Calculated properties

optB88-vdW//rev-vdW-DF2 run on reaction Sc(acac)3* → Sc(CH3C(O)CHC(CH2)O)(acac)2* + H* on Al/Sc-terminated Al3Sc(111) precovered with 3.4 C2H5 per nm², 2.03 nm² cell, acac: acetylacetonate (remark: the same calculation in rev-vdW-DF2 missed its lab check on clean surfaces' barriers) finished: change in transition-state energy from the clean surface, with both energies relative to the gas = 1.63 eV
PW6B95-D3(BJ)//ωB97X-D3(BJ) run on product complex (PC) for the ligand exchange InH(CH₃)₂(g) + AlH₃(g) → InH₂(CH₃)(g) + AlH₂(CH₃)(g), spin multiplicity 1 (remark: not checked against measurements) finished: ΔH(298 K) relative to separated reactants = -145.3 kJ/mol
PBEsol run on W substituting for Ru at the RuAl(110)/Si-terminated 3C-SiC(111) coincidence interface, one solute per 1.64 nm² of interface, lattice-matched at 13:20 surface cells with a 16.1° twist, mismatch strain of 0.8% and -1.3% taken up by SiC (remark: the same calculation in r2SCAN missed its lab check; an idealized interface, with no sites tried inside the SiC; includes a transfer of charge that parted faces wouldn't have) finished: Rice-Wang strengthening energy per solute atom (positive = strengthening, negative = embrittling), solute remaining on the SiC surface = 1.89 eV
r²SCAN with half a core hole run on a-In–Ga–Zn–O with cation ratio In:Ga:Zn = 2:3:1, O atom (neighbours Ga at 1.90 Å (which has 3 O), Zn at 1.94 Å (4 O), In at 2.13 Å (5 O); 1.94 Å from the defect) at an O vacancy (charge 0; the missing O was bonded to 2 In, 1 Ga and 1 Zn; nearest metals Ga at 1.6 Å, In at 1.7 Å, Zn at 2.1 Å, In at 2.5 Å and In at 3.5 Å), smeared by 1 eV, energy axis anchored to the peak position measured for ZnO (remark: not checked against measurements; a learned potential made the glass) finished: O K-edge absorption intensity at the top of peak 1 of 4 (as a cross section) = 1.02 Mb, σ_abs at O K-edge peak 2 of 4 = 1.00 Mb, O K-edge absorption cross section at the 3rd of 4 peaks = 0.63 Mb, photoabsorption cross-section σ at O K-edge peak 4 of 4 = 0.40 Mb
RPBE//rev-vdW-DF2 run on the reaction Co(tmeda)(CH3)Cl* + H* → Co(tmeda)Cl* + CH4* on Co(0001), tmeda: tetramethylethylenediamine (remark: the barrier may be far too high, as the path may not begin at the reactant's lowest pose; only an estimate, as no saddle converged; further bonds break past the saddle) finished: E_a relative to separately adsorbed reactants = 1.46 eV
DD-PBE0 run on Cl-doped amorphous In-Ga-O (one Cl_O, In:Ga = 1:2) (remark: a learned potential made the glass; not checked against measurements) finished: standard deviation over sites of the Fermi level, counted upwards from the conduction band minimum, at which the ion takes two electrons and parts into a neutral O vacancy and a distant ion (charge +1) = 0.38 eV
LDA run on polar orthorhombic (Pca21) Hf₀.₅Zr₀.₅O₂ with Zn on 3.12% of the cation sites and W on 3.12% of the cation sites, at zero stress, one Hf₁₅Zr₁₅ZnWO₆₄ SQS realization, spatially uniform switching, roles of polar and spacer layers exchanged (remark: not checked against measurements) finished: end-point energy difference of the switching path (final minus initial) at fixed dopant arrangement = -0.8 meV per formula unit, spontaneous polarisation along c, taken as half the switched charge = 55.8 μC/cm2
r2SCAN run on a-In–Ga–Zn–O with cation ratio In:Ga:Zn = 2:1:2, H atom (neighbours In at 1.80 Å (which has 5 O), In at 1.96 Å (5 O); nearest O at 2.47 and 2.48 Å) at an O vacancy with one H 3.5 Å away (charge -1; as H on metal; the missing O was bonded to 2 In and 1 Zn; the metals nearest to the vacant site are In at 1.6 Å, Zn at 1.7 Å, Zn at 1.8 Å, In at 3.6 Å and Zn at 4.0 Å) (remark: such values missed their lab check, which had only other elements; a learned potential made the glass; metals trap two of the electrons, and in HSE06 such forms are almost never as stable as charge +1) finished: ²H quadrupolar coupling constant (C_Q) = 0.077 MHz, quadrupolar asymmetry = 0.02